Calculated properties

With DFT (PBEsol), we obtain for Ta2W4Ga7B (tantalum tungsten gallium boride) [C2, monoclinic] an average volume per atom of 14.7 Å^3/atom.

Calculations on a two-dimensional structure of WMo2Se4Te2 [Cm, monoclinic] (1 monolayer) with DFT (r2SCAN) yield a theoretical direct band gap of 1.448 eV.

With hybrid DFT (HSE06), we obtain for tellurium at the astatine position (site 1 of 4) in CdAt3 [C2, monoclinic] (site fraction 1/24) (remark: doubtful) a theoretical widest band gap in the vicinity of the Fermi level of 1.264 eV.

With OFR2, we obtain for a neutral Se vacancy (site 3 of 3) in TaPtSSe3 [P3m1] (24-atom cell, from the pure elements) (remark: doubtful: it includes the strain energy of another functional's geometry) an energy of formation of 1.79 eV.